Calculated properties

With r2SCAN+rVV10, we obtain for orthorhombic NdGaO3(100) covered by orthorhombic GeSe(001) an ideal work of separation of 0.74 J/m^2, a d_min (film–substrate) of 1.87 Å and an interface dipole Δ of -0.12 eV.